First-principles data

In8SnBi6 [R-3]
functional: r²SCAN+rVV10
plasma frequency: 4.90 eV
rms Fermi velocity: 7.97 ×10⁵ m/s
resistivity times mean free path: 18.0 ×10⁻¹⁶ Ω m²
lowest plasma frequency: 4.20 eV
highest plasma frequency: 6.07 eV
resistivity times mean free path along best axis: 12.6 ×10⁻¹⁶ Ω m²